{"formula": "gaseous H2O2", "case": "name: hydrogen peroxide", "xc": "ωB97X-D3(BJ)", "O-H bond length [Å]": 0.966, "O-O distance [Å]": 1.430}
{"formula": "gas-phase dissociation VCp⁻ → V⁻ + Cp", "xc": "ωB97M-V//ωB97X-D3(BJ)", "remark": "not checked against measurements; unsure, as CCSD(T) disagrees; a ground state's spin is unsure", "dissociation energy at 0 K [eV]": 3.33}
{"formula": "a 5-atom Ni cluster on α-cristobalite SiO2(101) with 4.9 F per nm²", "case": "lowest flat-lying form", "xc": "r2SCAN+rVV10", "remark": "a lower flat form between the capping groups may have been missed", "shortest Ni-Ni distance within the cluster [Å]": 2.21, "shortest distance to a surface F atom [Å]": 2.24, "net Bader charge on the cluster [e]": 0.13, "net Hirshfeld spin moment on the cluster [μB]": 5.8, "adhesion energy against the free cluster frozen in this shape (positive if bound) [eV]": 0.74}
{"formula": "Si0.5Ge0.5(100)-(2×1) surface, each dimer atom capped by one H", "case": "etch step H(g) → H (on the site's own Si), with the surface's Ge-Si parted (the first reaction of H• near the Si-Ge dimer bond of (*Ge)(*GeH)(*Si)SiH), at a site where one Si atom starts bonded to H at 1.49, Si at 2.36, Ge at 2.40, Ge at 2.45 Å, 1.22 nm² cell", "xc": "r2SCAN+rVV10", "remark": "this method missed its lab check on barriers; another bond may react more easily; no saddle was found; one random arrangement of the alloy; semilocal DFT tends to lower or remove radicals' barriers", "activation barrier (from the start of the path) [eV]": 0.00}
{"formula": "gas-phase dissociation GaMe2(OCH2CF3) → GaMe2 + OCH2CF3", "xc": "B2GP-PLYP-D3(BJ)//ωB97X-D3(BJ)", "remark": "not checked against measurements", "bond dissociation energy at 0 K [eV]": 4.39}
{"formula": "shorted PbTiO3 FeCAP (P4mm phase, (001) orientation) with SrO-terminated SrRuO3(001) on both sides", "case": "17 cation planes thick, ending in TiO2, cubic perovskite SrRuO3 strained to fit the film, abrupt single-domain model, with Sn in place of all the outermost cations at its top interface, polarized toward the top interface", "xc": "r2SCAN+rVV10", "remark": "not checked against measurements", "out-of-plane strain in the film's middle (relative to the bulk at the same in-plane lattice) [%]": -4.5, "mean out-of-plane polar cation-anion offset in the bulk [Å]": 0.41}
{"formula": "c-In2O3", "case": "Ti atom occupying an In lattice site (Ti_In), C2-symmetric In site, charge +1, no free-carrier scattering, 1e20 defects/cm³", "xc": "r2SCAN + T-matrix and Boltzmann transport", "remark": "this method missed its lab check on dopants that give free carriers; the defect's scattering is probably a little low", "lattice thermal conductivity at 300 K (with only the defect's force-constant change) [W/(m K)]": 12.8}
{"formula": "diamond cubic Si", "case": "Si self-interstitial (Si_i), charge -1, spin 1/2, about C2v symmetry, nucleus: Si with 4 Si at 2.34 to 2.35 Å, 3.98 Å from the atom with the most spin, mean of 4 alike", "xc": "DFT-HSE06", "remark": "probably depends on the cell's size; sensitive to the k-mesh; the isotropic part lacks core polarization", "isotropic ²⁹Si hyperfine coupling a [MHz]": -38.4, "axial ²⁹Si hyperfine coupling b (A∥ = a + 2b) [MHz]": -0.47}
{"formula": "alpha-Al2O3", "case": "vacancy-C pair (V_Al–C_Al), charge -3, C3 symmetry, local vibrational mode: the highest of 2, 2-fold degenerate", "xc": "PBEsol at r2SCAN's lattice", "remark": "its lab check passed, but had no case like this", "harmonic wavenumber [cm-1]": 1140}
{"formula": "BN", "sg": "F-43m", "case": "(110) antiphase boundary, after sliding sideways from the ideal structure, with 10×10²⁰ free electrons per cm³", "xc": "HSE06 on r2SCAN geometries", "remark": "not checked against measurements; the cell has little or no gap", "fault energy [mJ/m²]": 6118}
{"formula": "amorphous TiSi2O6", "case": "reaction Ti-O + H2O → Ti-OH + H-O of one molecule with one Ti-O bond, at one 1.79 Å bond picked as typical, with the attacked Ti bonded to 4 O, and the leaving O to 1 Si and 1 Ti at an angle of 165° to the bond", "xc": "r2SCAN+rVV10", "remark": "this method missed its lab check on reaction energies; a learned potential made the glass; other bonds change too; the search is unsure in glasses with a metal; the attacked bond doesn't fully break; counted from a lower form of the glass", "reaction energy (from the free gas and the empty glass, negative if favourable) [eV]": -0.01}
{"formula": "amorphous indium-gallium oxide (3:1 In:Ga)", "case": "O atom (bonded to 4 In at 2.09 to 2.33 Å), defect-free, quenched sample 2", "xc": "HSE06 on r2SCAN geometries", "remark": "such values missed their lab check; a learned potential made the glass", "quadrupole coupling C_Q of ¹⁷O [MHz]": 3.66}